a free-standing (101) film of 5 cation layers cut from tetragonal (P42/nmc) HfO2 (indexed on a 3.6 × 3.6 × 5.2 Å cell, with 2 H2O taken up on each face per 45 Å² cell) was studied in r2SCAN+rVV10 (remark: not checked against measurements; only metastable; rough), where its ΔE(S→T) equals 5.4 eV.